First-principles data

- gas-phase reaction IrCl(PF3)⁻ → IrCl + PF3⁻: ωB97M-V//ωB97X-D3(BJ) (remark: not checked against measurements) dissociation energy at 0 K 5.94 eV
- ferroelectric orthorhombic hafnium(IV) oxide, carbon atom occupying an oxygen lattice site (CO), on the 4a site with 4 Hf + 3 O neighbours at a mean 2.33 Å: r2SCAN (remark: this charge state isn't settled) distance from the C atom to its nearest neighbour, O (charge +6) 1.38 Å, displacement of the C atom from the lattice site (charge +6) 1.87 Å, distance from the C atom to its nearest neighbour, O (charge +4) 1.42 Å, displacement of the C atom from the lattice site (charge +4) 1.41 Å, distance from the C atom to its nearest neighbour, O (charge +3) 1.40 Å, displacement of the C atom from the lattice site (charge +3) 1.53 Å
- gaseous Ni(MeCp)H, name: hydrido(methylcyclopentadienyl)nickel: PBE0-D3(BJ)//ωB97X-D3(BJ) (remark: not checked against measurements; the double hybrid and the other functionals disagree) vertical electron affinity 0.88 eV, adiabatic electron affinity 1.09 eV
- ZnO (space group P63mc) doped with 2.6×10²¹ cm⁻³ Br (6.25% of the O sublattice), periodic array of neutral dopants, at the undoped r2SCAN lattice, no spin-orbit coupling: TASK on r²SCAN geometries (remark: not checked against measurements; the Fermi level is uncertain) Fermi level above the conduction band edge 1.625 eV
- amorphous SiO2 with 4.1 OH per nm², inhibitor layer of phenol (bound by phenol + OH* → C6H5O* + H2O), 1.45 nm² cell, 0.7 molecules per nm²: r²SCAN+rVV10 (remark: one patch of a glass that a learned potential made; the slab has a lower form; this layer may not form) mean length of the O-Si bonds to the surface 1.62 Å, mean Bader charge of a molecule's largest adsorbed fragment -0.80 e, change in the cell's dipole moment from the uninhibited surface (positive if its positive end points outward) 0.04 e Å
- exchange reaction NbCl5(g) + Al(N(CH3)2)3(g) → Nb(N(CH3)2)Cl4(g) + Al(N(CH3)2)2Cl(g): ωB97M-V//ωB97X-D3(BJ) (remark: not checked against measurements) reaction enthalpy at 298 K -91.1 kJ/mol, Gibbs energy of reaction at 100 °C and 1 bar -103.1 kJ/mol, Gibbs energy of reaction at 200 °C and 1 bar -106.2 kJ/mol, Gibbs energy of reaction at 300 °C and 1 bar -109.2 kJ/mol, Gibbs energy of reaction at 400 °C and 1 bar -112.3 kJ/mol
- m-zirconium(IV) oxide, oxygen vacancy (VO), charge +1, spin 1/2, on the O site with 3 Zr at a mean 2.09 Å, about C1 symmetry, nucleus: O with 4 Zr at 2.12 to 2.36 Å, 4.43 Å from the atom with the most spin: DD-PBE0 on HSE06 geometries isotropic ¹⁷O hyperfine coupling a -6.18 MHz, axial ¹⁷O hyperfine coupling b (A∥ = a + 2b) -3.69 MHz, quadrupole coupling eQVzz/h of ¹⁷O -0.64 MHz, net spin on the atom (in its Voronoi cell) 0.061 electrons
- reaction HI* → H* + I* on Al/Ni-terminated NiAl(110) precovered with 4.3 I per nm², 0.94 nm² cell: harmonic transition-state theory on rev-vdW-DF2 (remark: this method missed its lab check on clean surfaces' barriers; any barrier to entering the layer is left out) log10 of the reaction probability per collision from the gas (300 °C, if the layer doesn't block it) -0.2
- atomic Cl adsorbed on bare hexagonal La2O3(0001), coverage 0.83 per nm²: RPBE-D3//r²SCAN+rVV10 (remark: not checked against measurements) adsorption energy (negative if bound) -1.68 eV, adsorption energy (against half a free Cl2 molecule) -0.38 eV
- F on O's site in amorphous Ga-Zn oxide (Ga:Zn = 2:1), at an O site originally bonded to Ga at 1.85 Å, Ga at 1.92 Å, Zn at 2.20 Å, Zn at 2.24 Å, Fermi level at the conduction band minimum, against ½F2 and ½O2: HISS (remark: a learned potential made the glass; not checked against measurements; one site in one model; may include the glass's own relaxation; includes a lasting rearrangement of the glass) formation energy (charge -1) 1.21 eV
- first intermediate in H3PO4-induced Si–O bond rupture in water for a SiF3–OSi(OSiH3)3 cluster representing SiO2, 3 further explicit waters, etchant at 1 mol/L, associative path; at this point: adduct: B3LYP-D4/C-PCM Si-O distance (bond to the leaving group) 1.665 Å
- W (wolfram) (Im-3m), Se_W at the unstable stacking fault along the 1/2[11-1] slip path on (112): r2SCAN (remark: not checked against measurements) segregation energy (on the site nearest the fault plane, negative if bound) -1.782 eV
- fcc Cu Σ11 (113)[1-10] symmetric tilt GB with Cl at the boundary, substituting for Cu, 4.72 solute atoms per nm²: PBEsol + Landauer transport (remark: the same calculation in r2SCAN missed its lab check on pure metals' clean boundaries; may not be converged) specific resistance added to the clean boundary's 0.771 fΩ m², specific resistance 0.836 fΩ m², mean electron reflection probability 48.7 %, Landauer conductance per area 0.5829 ×10¹⁵ S/m²
- gas-phase dissociative electron attachment e⁻ + CrCp → Cr⁻ + Cp: B2GP-PLYP-D3(BJ)//ωB97X-D3(BJ) (remark: not checked against measurements) thermochemical threshold energy at 0 K 2.05 eV
- Si(100) 2×1 with both atoms of every dimer bearing one Cl, etch step (*Si)2(*SiCl)Si• + C2F6(g) → (*Si)2(*SiCl)SiF + CF3(CF2)(g) (the dangling bond taking F from C2F6), 1.18 nm² cell: r²SCAN+rVV10 (remark: not checked against measurements) adsorption energy before reaction (negative if bound) -0.25 eV, reaction energy (from the separated reactants to the separated products) -0.43 eV, reaction energy (from the separated reactants to the adsorbed products, before desorption) -0.68 eV, desorption energy of the gaseous product 0.26 eV
- the reaction Rh(acac)3(g) + AlCl3(g) + 12 H2(g) → RhAl(s) + 15/2 C2H4(g) + 3 HCl(g) + 6 H2O(g), acac: acetylacetonate: ωB97M(2) with measured sublimation enthalpies and rev-vdW-DF2's formation energy of the solid (remark: the same calculation in ωB97M-V missed its lab check) reaction enthalpy at 298 K 1.59 eV
- In2O3 in the amorphous phase, O atom (bonded to 3 In; 2.42 Å from the defect) at interstitial H (charge -1; as H on metal; nearest metals In at 1.9 Å, In at 1.9 Å, In at 2.6 Å, In at 2.6 Å and In at 3.8 Å): r2SCAN (remark: not checked against measurements; a learned potential made the glass; usually not the lowest form at this charge; without the cell's charged background, about 0.2 eV higher per unit of positive charge; with the core hole its sign may differ) initial-state O 1s binding-energy shift (relative to its element's mean in the defect-free film) -0.48 eV, initial-state O 1s binding-energy shift (relative to the same atom without the defect) 0.02 eV
- short-circuited VN(111)/HfO2(111)/VN(111) capacitor with a ferroelectric Pca2_1 film and V-terminated electrodes, 6 cation planes thick, rock-salt VN strained to fit the film, abrupt single-domain model, polarization counted from cubic fluorite: PBEsol on r²SCAN+rVV10 geometries (remark: not checked against measurements; the electrode is strained by up to 7.3%; an electrode reconstructed) out-of-plane electric field in the film (negative if it opposes the polarization) 1.0 MV/cm
- neutral C atom interacting with a neutral In atom in vacuum, lowest electronic state found, relative to the separate atoms: scalar-relativistic LDA (remark: not checked against measurements) interaction energy (1.6 Å apart) -0.219 eV, interaction energy (1.8 Å apart) -2.583 eV, interaction energy (2 Å apart) -3.547 eV
- vacancy-compensated Mg-doped Pca2₁ HfO2, Mg on 3.12% of cation sites and vacancies on 1.56% of O sites, stress-free, one quasi-random Hf31MgO63 cell, uniform polarization reversal with oxygen crossing the cation planes, through Pbcm: r²SCAN+rVV10 mean travel of the anions relative to the cations 0.695 Å, effective charge of an anion over its travel -2.02 e
- Al3Sc (scandium trialuminide) (Pm-3m), vacancy-mediated migration of manganese, on Al's site, paired with a vacancy of Al: RPBE on r²SCAN geometries (remark: not checked against measurements; activation energies built on it missed their lab check) migration barrier (in all three dimensions) 1.12 eV, top of the highest hop in which the guest moves (above the lowest guest-vacancy pair) 1.12 eV
- Pd5ZnSe (P4/mmm), r2SCAN structure: PBEsol + Boltzmann transport with a constant mean free path (remark: the same calculation in r2SCAN missed its lab check) apparent carrier density from the size of the mean Hall coefficient at 295 K 1.71 ×10²² cm⁻³, Hall mobility at 295 K per nm of mean free path 1.16 cm²/(V s)
- AlN(10-10), outermost Al atoms each bonded to one NH2, outermost N atoms each bonded to one H, reaction N-H* + AlMe3 → N-AlMe2* + CH4 (first ligand exchange), 0.93 nm² cell: transition-state theory on ωB97M-V//r²SCAN+rVV10 (remark: r2SCAN+rVV10 missed its lab check on barriers; a higher saddle may lie on the way; other bonds change too) log10 of the rate constant of crossing the barrier in s⁻¹ (from the adsorbed state, 100 °C) -3.6, log10 of the rate constant of crossing the barrier in s⁻¹ (from the adsorbed state, 200 °C) -0.2, log10 of the rate constant of crossing the barrier in s⁻¹ (from the adsorbed state, 300 °C) 1.9, log10 of the rate constant of crossing the barrier in s⁻¹ (from the adsorbed state, 400 °C) 3.5
- amorphous In-Ga-Zn oxide (In:Ga:Zn = 5:1:3), O atom (bonded to 4 In; 3.31 Å from the defect) at an O vacancy holding one H (charge -1; as H on metal; the missing O was bonded to 1 Ga and 2 Zn; nearest metals In at 1.6 Å, In at 1.8 Å, Zn at 1.9 Å, Zn at 3.5 Å and In at 3.6 Å): HSE06 on r²SCAN geometries (remark: such values missed their lab check; a learned potential made the glass; it may ionize in a larger cell; metals trap two of the electrons, and in HSE06 such forms are almost never as stable as charge +1) quadrupole coupling C_Q of ¹⁷O 2.83 MHz